Simulation summary

| Crystal | Space group | Case | Theory | Remark | Result |
|---|---|---|---|---|---|
| hafnium diarsenide | Pnma | - | r²SCAN | - | formation energy per atom -0.85 eV per atom |
| As₂Te₂Se | R3̄m | aluminum interstitial (Alᵢ) | a hydrogen-like model (on r2SCAN+rVV10's band mass) | a hydrogen-like estimate | donor ionization energy 0.00 eV |
| Co₈Cu | I4/mmm | - | r²SCAN | - | volume 10.9 Å^3/atom |
| (0001)-oriented LaNi₂Si surface | R3̄m | - | r²SCAN | on the La side of (0001), next to La | r²SCAN co-adsorption energy of adjacent H₂O fragments -3.49 eV |